First-principles data

HSE run on MgO (magnesia), Sb_Mg defect, charge state +1 finished: distance from Sb to O (the 6 nearest O) = 2.20 Å, stretching force constant between Sb and O (the 6 nearest O) = 3.0 eV/Å²
HSE run on monoclinic gallia, Sb_Ga defect, Ga_oct site, defect charge +2 finished: distance from Sb to O (the 3 nearest O) = 1.96 Å, stretching force constant between Sb and O (the 3 nearest O) = 14.1 eV/Å², distance from Sb to O (the 4th nearest O) = 1.99 Å, stretching force constant between Sb and O (the 4th nearest O) = 11.6 eV/Å², distance from Sb to O (the 5th to 6th nearest O) = 2.01 Å, stretching force constant between Sb and O (the 5th to 6th nearest O) = 9.3 eV/Å²